Computed values

amorphous In-Ga-Zn-O (In:Ga:Zn = 2:3:1), In atom (with a share of the trapped electrons; neighbours O at 2.06, 2.14 and 2.15 Å; nearest metal In at 2.84 Å; 1.44 Å from the defect) at an O vacancy (charge 0; the missing O was bonded to 3 In; nearest metals In at 1.4 Å, In at 2.1 Å, In at 2.2 Å, Ga at 3.1 Å and Zn at 3.3 Å)
functional: r²SCAN ΔSCF
remark: not checked against measurements; a learned potential made the glass
core-electron binding energy shift ΔCEBE of In 3d from the In mean in the defect-free film: -0.54 eV

hydroxylated β-Ga2O3(010), with 5.8 terminal OH and 5.8 bridging OH per nm², Cl atom (bonded to Ga of the surface; accepting 3 H bonds from O) of reacted HCl (split into Cl (on Ga) and H (on O)), coverage 0.73 per nm²
functional: HSE06 ΔSCF on r²SCAN+rVV10 geometries
remark: not checked against measurements; other products may be lower
Cl 2p3/2 binding energy shift relative to Cl bonded to H in gas-phase HCl: -4.04 eV

zinc-blende GaAs, O_As-Si_Ga associate, charge -1, spin 1/2, about Cs symmetry
functional: DFT-HSE06
remark: this charge is never the stable one
total arsenic spin population: 0.39 electrons
total gallium spin population: 0.58 electrons
total oxygen spin population: 0.03 electrons
total silicon spin population: 0.00 electrons

diamond (C), V_C-H_i associate, charge -2, Cs symmetry
functional: PBEsol at r²SCAN's lattice
remark: may depend on the cell's size and k-points
H–C bond length at the defect: 1.123 Å

amorphous TiO2, reaction Ti-O + H2S → Ti-SH + H-O of one molecule with one Ti-O bond, at the bond with the lowest transition state found
functional: r²SCAN+rVV10
remark: barely checked against measurements; a learned potential made the glass; probably about 0.2 eV too low, to judge by coupled cluster on molecules; the search is unsure in glasses with a metal; the molecule may have easier ways to react; the attacked bond doesn't fully break; includes the molecule's move from another atom, where it may react more easily
activation energy relative to the molecule's lowest-energy state next to the bond: 0.41 eV

Ge(110) terminated with 1 ML H (one per top Ge atom) and loaded with 1.5 HCl/nm², reaction HCl(g) → HCl(surface, split or whole), 1.36 nm² cell
functional: HSE06//r²SCAN+rVV10
remark: r2SCAN+rVV10 missed its lab check on metals; a rebuilt layer, which a real surface needn't reach
average reaction energy from zero to this coverage: -0.07 eV
coverage-averaged reaction energy, 0.7 nm⁻² → this coverage: -0.23 eV

Al(dmap)(CH3) adsorbed on Al/Cu-terminated η2-CuAl(001) (axes b < c < a), dmap: 1-dimethylamino-2-propoxide
functional: r²SCAN+rVV10//rev-vdW-DF2
remark: the same calculation in rev-vdW-DF2 missed its lab check
energy of formation from Al(s), CH4(g), H2O(g), NH3(g) and H2(g): 2.58 eV

reaction Al(C2H5)2(dmap)* → Al(C2H5)(dmap)* + C2H5* on Al-terminated Ni2Al3(10-11), dmap: 1-dimethylamino-2-propoxide
functional: r²SCAN+rVV10//rev-vdW-DF2
remark: the same calculation in rev-vdW-DF2 missed its lab check; no saddle was found on the path
top of the proposed energy profile, referenced to the adsorbed reactant: 0.40 eV
barrier along the proposed path, relative to the gas-phase reactant: -1.66 eV

HCp adsorbed on the rhodium (100) surface
functional: detailed balance with unit sticking on rev-vdW-DF2
remark: this method missed its lab check on binding energies
log10 k_des (s⁻¹) at 200 °C: -10.1
log10 k_des (s⁻¹) at 300 °C: -5.2
log10 k_des (s⁻¹) at 400 °C: -1.8

a-SiO2 surface at a coverage of 4.1 OH/nm², band of the symmetric Si-O stretch of OH bonded to Si (mixed with the Si-O stretch of OH bonded to Si; one mode per cell), 1.5 nm² cell
functional: rev-vdW-DF2
remark: not checked against measurements; one small patch, and a learned potential made the glass
per-cell infrared absorption intensity for light polarized normal to the surface: 21 km/mol

Si₂=N• dangling bond with added F near the polar-face Si3N4/Al0.25Ga0.75N interface, 1.8 Å into the amorphous Si3N4 from interface 2, the N face, (000-1), of Al0.25Ga0.75N against Si3N4
functional: DFT-HSE06
remark: one site in one model; shallow levels aren't counted; a lower structure may be missing; the passivant doesn't stay bonded at the defect; the defect moves or rebonds away from this site; a nearby site is lower; a lower state of another sort isn't counted; the carrier is trapped on other atoms nearby
stable charge state at the VBM of Al0.25Ga0.75N: 1 e
stable charge state at the CBM of Al0.25Ga0.75N: -2 e

GaN(10-10) fully covered with Ga-NH2 and N-H groups (one NH2 per top Ga, one H per top N), Hf atom (bonded to 4 Cl, and to 2 N of the surface) of intact adsorbed HfCl4, coverage 1.01 per nm²
functional: PBEsol ΔSCF on r²SCAN+rVV10 geometries
remark: not checked against measurements; less sure for a transition metal in a compound
Hf 4f7/2 CLS relative to Hf coordinated to 4 Cl in an isolated HfCl4 molecule: -3.21 eV

(-111)-oriented monoclinic ZrO2 after surface hydroxylation (4.5 × 10¹⁴ OH/cm² in bridging sites), C atom (bonded to 2 H and 2 C; one of 2 alike) of intact adsorbed tricarbonyl(1,3-cyclohexadiene)ruthenium, coverage 0.75 per nm²
functional: r²SCAN+rVV10
shortest C-H bond distance: 1.09 Å
longest C–H bond: 1.10 Å
length of the shortest carbon–carbon bond: 1.51 Å
maximum C–C bond length: 1.54 Å
height h above the top non-H atom of the adsorbate-free slab: 4.8 Å

the gas-phase dissociative electron attachment e⁻ + BMe3(OMe2) → BMe2(OMe2) + CH3⁻
functional: ωB97M-V//ωB97X-D3(BJ)
remark: not checked against measurements
0 K thermochemical threshold energy: 4.26 eV

the reaction SiH2CH3* → CH3* + SiH2* on Mo/Si-terminated tetragonal MoSi2(110)
functional: r²SCAN+rVV10//rev-vdW-DF2
remark: the same calculation in rev-vdW-DF2 missed its lab check
forward barrier E_a,fwd, referenced to the adsorbed reactant: 1.13 eV

Mo2C (Pbcn), vacancy-assisted La migration, on Mo's site, paired with a vacancy of Mo, axes a < c < b, rich limits set by the pure elements or spontaneous vacancies, ignoring other compounds
functional: RPBE on r²SCAN geometries
remark: the same calculation in r2SCAN missed its lab check; diffusion in real samples may be far faster
Q with thermal equilibrium vacancies (Mo-rich limit): 4.30 eV
Q with thermal equilibrium vacancies (C-rich limit): 4.02 eV